{"compound": "In3Al2P3As2", "space_group": "No. 44", "method": "GGA-PBEsol", "E_f [eV atom⁻¹]": -0.31}
{"compound": "NbMoSi4", "space_group": "No. 67", "method": "DFT-LDA", "remark": "doubtful: it includes the strain energy of another functional's geometry", "E_f [eV atom⁻¹]": -0.54}
{"compound": "Tl2Ga2SSe3", "space_group": "No. 156", "method": "optB88-vdW", "E_f [eV atom⁻¹]": -0.37}
{"compound": "RuIrGeSi", "space_group": "P4mm", "method": "optB88-vdW", "E_f [eV atom⁻¹]": -0.13}
{"compound": "KBa4Bi3O", "space_group": "No. 140", "method": "revPBE+D3(BJ)", "remark": "doubtful: it includes the strain energy of another functional's geometry", "E_f [eV atom⁻¹]": -1.27}
{"compound": "In3AlP2N2", "space_group": "No. 44", "method": "DFT-LDA", "remark": "doubtful: it includes the strain energy of another functional's geometry", "E_f [eV atom⁻¹]": -0.30}
{"compound": "NaCdSb", "space_group": "No. 129", "method": "PET-OMAD-S (machine-learned potential)", "E_f [eV atom⁻¹]": -0.31}
{"compound": "cubic GeTiO3", "method": "optB86b-vdW", "E_f [eV atom⁻¹]": -2.24}